Simulation summary

pseudomorphic Si0.5Ge0.5 on Si(001), Ge atom (bonded to 3 Si at 2.37 to 2.41 Å and 1 Ge at 2.44 Å; 3.8 Å from the defect's centre; 4.9 Å into the Si0.5Ge0.5 from the interface) at a Ge vacancy (charge -1; spin moment 1 μB; 2.1 Å into the Si0.5Ge0.5 from the interface) in a stack by HSE06 ΔSCF (remark: atoms' shifts narrowly missed their lab check; one small model of the interface; the mean of any spin-split line) → Ge 2p binding energy shift referenced to the average in the interior of defect-free Si0.5Ge0.5 -0.34 eV